Simulation summary

At the r²SCAN level, YRuAl in Pnma, #62 shows a color coordinate L* of 82, an a* value of 0.00, a CIELAB yellow-blue coordinate b* of -4 and a CIELAB chroma C* of 4.

According to r2SCAN shifted to the HSE06 gap, K2TaF6 in P4_2/mnm, #136 has a calculated onset–gap separation (E_onset − E_gap) of 4.61 eV, an absorption threshold for vertical transitions at α = 10 μm⁻¹ of 8.87 eV, a coefficient of direct absorption for 589 nm light of 0.041 per μm and an ideal PCE at 0.5 μm absorber thickness (direct transitions only) of 1.1 %.

At the r²SCAN level, Ba3Bi2InO9 in P-3m1, #164 shows a minimum Bi–O interatomic distance of 2.11 angstrom, a minimum In–O interatomic distance of 2.14 angstrom and a minimum Ba–O interatomic distance of 3.01 angstrom.

In experiments on CaCu2Si2 (I4/mmm), the bulk modulus is 93 GPa. According to r²SCAN, CaCu2Si2 in I4/mmm has a bulk modulus of 101 GPa.